Simulation summary

When ZnHfN2 in P3m1 (carriers: electrons) is calculated with a model fitted to full electron-phonon transport (PBEsol, on bands fitted to HSE06's, with spin-orbit coupling), the best power factor with electrons, as a mean over directions, by a model fitted to full matrix elements is 21 μW/(cm K²).